Simulation summary

AlN, Ge_N, 1 in 24 by r2SCAN+rVV10 (remark: doubtful: it includes the strain energy of another functional's geometry) → ΔE_sub 9.16 eV
KRbAg2O4 [Amm2] by PBEsol → heat of formation -0.76 eV/atom
Ga2Al3As2Sb3(11-20) surface [R3m], 6.3 Å film by TASK → CBM depth below vacuum 4.49 eV
wolframite-type MgWO4 by PBE0@PBE → computed bandgap 5.85 eV; vs observed: band gap = 4.06 eV (wolframite, direct, optical absorption)
Ca2HFCl2 [P-4m2] by HSE06+D3(BJ) → computed bandgap 5.57 eV
HfSiC2(010) surface [Pmc2_1], 12.4 Å film by revTPSS (remark: doubtful: it includes the strain energy of another functional's geometry) → surface energy σ 2.11 J/m2
TiAgAl2(100) surface [I-4m2], 5.8 Å film by HSE12 → computed bandgap 0.00 eV
SrCa2Au [P4/mmm], neutral Ca vacancy, 32-atom cell by AM05 → average DOS within approximately ±0.4 eV of the Fermi level 0.835 states/eV per atom
SrPdSi3(100) surface [I4mm], 8.5 Å film by r²SCAN (remark: doubtful) → average DOS within approximately ±0.2 eV of the Fermi level 0.337 states/eV per atom
monoclinic Nb6C5, substitutional vanadium on the Nb site (site 1 of 2), 1 in 18 by r²SCAN → ΔE_sub 0.51 eV
PtPd6Cu [P4/mmm], v_Cu⁰, 32-atom cell, from the pure elements by r²SCAN → ΔEf 1.49 eV
Y2Pd2Al [P4/mbm] by PBEsol → average DOS within approximately ±0.2 eV of the Fermi level 0.659 states/eV per atom
NbNi3(0001) surface [P6_3/mmc], 4.3 Å film by r²SCAN → E_vac − EF 4.90 eV
MgCd3SeTe3 [Pm] by PBEsol → bulk modulus B0 42 GPa
Cu10Sn3 [P6_3/m], Sb_Sn, 1 in 6 by r²SCAN → average DOS within approximately ±0.4 eV of the Fermi level 0.225 states/eV per atom
PtSiS [Pca2_1] by PBEsol → vt (polycrystal) 3.177 km/s, Debye temperature derived from elastic moduli 417.9 K